A C atom (in C9H24NO3Si, which has no bond to the surface; bonded to 2 H, C and Si) of reacted (3-aminopropyl)triethoxysilane (turned into C9H24NO3Si (with H from the slab, with no bond to the surface)) on Ru(0001) slab with H adatoms in threefold fcc sites at full monolayer coverage (adsorbed at a surface density of 0.63 × 10¹⁴ per cm²) was studied in r2SCAN ΔSCF on r2SCAN+rVV10 geometries (remark: not checked against measurements; other products may be lower; the hole is probably overscreened in this small cell), where its core-level C 1s binding-energy shift (relative to C bonded to 2 H, C and Si in gaseous APTES, after adding the adsorbate-free surface's work function) equals 0.56 eV and its final-state (screening) part of the C 1s shift (relative to C bonded to 2 H, C and Si in gaseous APTES, after adding the adsorbate-free surface's work function) equals -1.31 eV.

Within HSE06 ΔSCF on r2SCAN+rVV10 geometries, a C atom (in C2F3O2; bonded to 2 O and C) of the adsorbed product of the step OH* + CF3COOH → O2CCF3* + H2O on non-crystalline SiO2 carrying 4.1 OH per nm² of surface (adsorbed at a surface density of 0.69 × 10¹⁴ per cm²) (remark: not checked against measurements; one small patch, and a learned potential made the glass; the surface is metastable, as it has a lower form; the product may have lower forms; less sure, as electrons probably drifted into a level that the hole pulls down) is found to have a C 1s binding energy shift relative to C bonded to 2 O and C in gas-phase CF3COOH of -0.48 eV.